Simulation summary

| Compound | Symmetry | Case | Method | Remark | Isotropic ¹⁷O hyperfine coupling a [MHz] | Axial ¹⁷O hyperfine coupling b (A∥ = a + 2b) [MHz] | Quadrupole coupling eQVzz/h of ¹⁷O [MHz] | Field-gradient asymmetry η | Net spin on the atom (in its Voronoi cell) [electrons] | Net s spin on the atom (in its PAW sphere) [electrons] |
|---|---|---|---|---|---|---|---|---|---|---|
| monoclinic HfO2 | P21/c | Si on Hf's site next to W on Hf's site, charge -2, spin 1, about C1 symmetry, nucleus: O with 1 Si at 1.67 Å, 1 Hf at 2.15 Å and 1 W at 2.15 Å, 2.15 Å from the atom with the most spin | HSE | may be spin-contaminated | 27.6 | 5.61 | -3.64 | 0.86 | 0.022 | -0.007 |